Y3SbO7 (P-1) by DFT-r2SCAN → electron mass (at 11° from c) 0.57 m_e, electron mass (at 24° from the normal to the ac plane) 0.71 m_e, electron mass (at 13° from the normal to the bc plane) 0.75 m_e
Ti4Sr2O9F2 (C2/m) by DFT-r2SCAN → electron mass (along b) 1.1 m_e, electron mass (at 8° from c) 7.3 m_e, electron mass (at 8° from the normal to the bc plane) 8.9 m_e
C15H12ClN5O (P21) by r²SCAN+rVV10 → electron mass (along a) 2.2 m_e, electron mass (along b) 3.4 m_e
C14H9Cl3N2 (P-1) by r²SCAN+rVV10 → electron mass (at 3° from [110]) 7.0 m_e